Simulation summary

Crystal & Symmetry & Method & Theoretical band-gap energy [eV] \\
\hline
GeO₈Sn₃ & Pmmm, #47 & PBE0@PBE & 2.87 \\